At the r2SCAN with the gap of HSE06, with independent particles level, M-type GdTaO4 shows an imaginary refractive index k of the film at 193 nm of 0.48 and a thin-film refractive index (n) at λ = 193 nm of 2.94.
At the r2SCAN+U with the gap of HSE06, with independent particles level, K2MnV2O7 (P-421m) shows an imaginary refractive index k of the film at 193 nm of 1.00 and a thin-film refractive index (n) at λ = 193 nm of 1.81.
At the r2SCAN, with independent particles level, V (#229) shows an imaginary refractive index k of the film at 193 nm of 2.14 and a thin-film refractive index (n) at λ = 193 nm of 0.58.
At the r2SCAN, with independent particles level, V6AlSn (#200) shows an imaginary refractive index k of the film at 193 nm of 1.81 and a thin-film refractive index (n) at λ = 193 nm of 1.61.
At the r2SCAN+rVV10, with independent particles level, CuPt-ordered InSb0.5As0.5 shows an imaginary refractive index k of the film at 193 nm of 2.23, a thin-film refractive index (n) at λ = 193 nm of 0.93 and a film thickness required to reach an optical density of 3 at 193 nm of 51 nm.
At the r2SCAN+U with the gap of HSE06, with independent particles level, Cu6Mn9O20 (Cm) shows an imaginary refractive index k of the film at 193 nm of 0.92 and a thin-film refractive index (n) at λ = 193 nm of 1.90.
According to r2SCAN+U with the gap of HSE06, with independent particles, AlVO3 (#148) has an imaginary refractive index k of the film at 193 nm of 0.34 and a thin-film refractive index (n) at λ = 193 nm of 2.23.
According to r2SCAN, with independent particles, Zr3O (#65) has an imaginary refractive index k of the film at 193 nm of 1.97, a thin-film refractive index (n) at λ = 193 nm of 1.29 and a film thickness required to reach an optical density of 3 at 193 nm of 56 nm.